First-principles data

SiOC(CH$_3$)(CHC(CH$_3$)(O)) on the (10$\bar{1}$5) surface of ruthenium was studied in rev-vdW-DF2, where its nearest-neighbour C_ads–Ru_surf distance equals 2.19 angstrom, its nearest-neighbour O_ads–Ru_surf distance equals 1.97 angstrom, its nearest-neighbour Si_ads–Ru_surf distance equals 2.41 angstrom, its length of the longest C-C bond within the adsorbed species equals 1.51 angstrom, its r$_{max}$(C–O), adsorbate-internal bonds equals 1.49 angstrom and its length of the O–Si bond in the adsorbed state equals 1.74 angstrom.